[DFT (PBEsol)] amorphous SiO2 with 4.1 OH per nm², band of the O-H stretch of hydrogen-bonded OH bonded to Si (the higher in wavenumber of 2 such; 2 modes per cell) at the reacting site before the step O-H* + (O)2Hf(C5H5)(NMe2)* → (O)3Hf(C5H5)* + HNMe2 (earlier: HfCp(NMe2)3 binds at O-H and loses NMe2 as HNMe2, then the grafted group loses NMe2 as HNMe2 to another O-H), 1.5 nm² cell (remark: one small patch, and a learned potential made the glass): mean bond length ⟨r⟩ of the stretching bonds = 0.990 angstrom